{"compound": "In3PuCl6", "space_group": "P21/c", "method": "r2SCAN+U", "volume [Å³ per atom]": 32}
{"compound": "CsNaVSe3", "space_group": "Cmcm", "method": "r2SCAN+rVV10 shifted to the HSE06 gap", "refractive index at 589 nm (along a)": 2.58, "refractive index at 589 nm (along b)": 3.06, "refractive index at 589 nm (along c)": 2.56}
{"compound": "C10H8N2O5", "space_group": "Ima2", "method": "r2SCAN+rVV10", "electron mass (along b) [m_e]": 2.0, "electron mass (along a) [m_e]": 3.2}
{"compound": "TlRaIO6", "space_group": "P312", "method": "r2SCAN", "distance to the next valence band [eV]": 0.00}
{"compound": "Ca2RuOsO6", "space_group": "P21/m", "method": "r2SCAN", "nearest neighbours (Os–O) [Å]": 1.97, "nearest neighbours (Ru–O) [Å]": 1.98, "nearest neighbours (Ca–O) [Å]": 2.30}
{"compound": "Pd12Au6In", "space_group": "R-3", "method": "r2SCAN", "volume [Å³ per atom]": 16}
{"compound": "Ni2O(SO4)", "space_group": "C2/m", "method": "r2SCAN+U", "largest spin moment within a sphere [μB]": 1.69, "best other order less best altermagnet [meV per magnetic atom]": -5.9}
{"compound": "CaAg2NiF6", "space_group": "Pmmn", "method": "r2SCAN+U", "Curie Weiss temperature [K]": -1.2}
{"compound": "Li2AgSnF8", "space_group": "Cmmm", "method": "r2SCAN", "sizes of spin moments (with spin-orbit coupling, Ag) [μB]": 0.54}
{"compound": "BaPaPN4", "space_group": "P21/m", "method": "r2SCAN", "electrons per atom (filled shells, P 3p)": 1.1, "band centre from the valence band top (filled shells, P 3p) [eV]": -4.80, "electrons per atom (filled shells, N 2p)": 4.1, "band centre from the valence band top (filled shells, N 2p) [eV]": -2.44}
{"compound": "Tl2(OH)Cl", "space_group": "P21/m", "method": "r2SCAN+rVV10", "formation energy [eV per atom]": -1.0}
{"compound": "Sc2Rh3Ir3B4", "space_group": "P2/m", "method": "r2SCAN", "plasma frequency [eV]": 3.73, "rms Fermi velocity [×10⁵ m/s]": 4.99, "resistivity times mean free path [×10⁻¹⁶ Ω m²]": 19.7, "lowest plasma frequency [eV]": 3.39, "highest plasma frequency [eV]": 4.25, "resistivity times mean free path along best axis [×10⁻¹⁶ Ω m²]": 13.4}
{"compound": "CaAuF6", "space_group": "P-1", "method": "r2SCAN", "elastic constant (C45) [GPa]": 0.8, "elastic constant (C46) [GPa]": -3.2, "elastic constant (C56) [GPa]": -9.4}
{"compound": "KAgLa2Br8", "space_group": "P2/m", "method": "HSE06", "calculated least direct gap [eV]": 3.80, "calculated band gap with spin-orbit coupling [eV]": 3.77}
{"compound": "Nd3MnGaS7", "space_group": "P63", "method": "r2SCAN", "distance to the next valence band of its spin [eV]": 0.00}
{"compound": "KPu3Cl8", "space_group": "Pm-3m", "method": "HSE06", "calculated gap of one spin [eV]": 6.37}
{"compound": "Fe6Ge2B", "space_group": "P-62m", "method": "r2SCAN", "states at the Fermi level per eV per atom of its element (Fe 3d)": 0.66, "states at the Fermi level per eV per atom of its element (Ge 4s)": 0.028, "states at the Fermi level per eV per atom of its element (Ge 4p)": 0.13, "states at the Fermi level per eV per atom of its element (B 2p)": 0.074}
{"compound": "RbNaPuO3", "space_group": "P21/m", "method": "r2SCAN", "volume [Å³ per atom]": 18}
{"compound": "NaPa2Cl11", "space_group": "Ibam", "method": "r2SCAN+rVV10", "mean Bader charge (Na) [e]": 0.91, "mean Bader charge (Pa) [e]": 2.66, "mean Bader charge (Cl) [e]": -0.57}
{"compound": "Co5MnSe8", "space_group": "F-43m", "method": "r2SCAN", "volume [Å³ per atom]": 18}
{"compound": "Zr4CoZn3", "space_group": "P4/mmm", "method": "r2SCAN", "volume [Å³ per atom]": 18}
{"compound": "Ba2Pd6SbP", "space_group": "R-3m", "method": "r2SCAN", "plasma frequency [eV]": 2.83, "rms Fermi velocity [×10⁵ m/s]": 3.58, "resistivity times mean free path [×10⁻¹⁶ Ω m²]": 24.4, "lowest plasma frequency [eV]": 2.32, "highest plasma frequency [eV]": 3.05, "resistivity times mean free path along best axis [×10⁻¹⁶ Ω m²]": 21.5}
{"compound": "La3Cu2Ga9", "space_group": "Immm", "method": "r2SCAN", "permittivity at 633 nm (ε1)": -1.9, "permittivity at 633 nm (ε2)": 28}
{"compound": "Y2Cu4AlSi3", "space_group": "P-4m2", "method": "r2SCAN", "electrons per atom (filled shells, Si 3p)": 3.3, "band centre from the Fermi level (filled shells, Si 3p) [eV]": -3.42}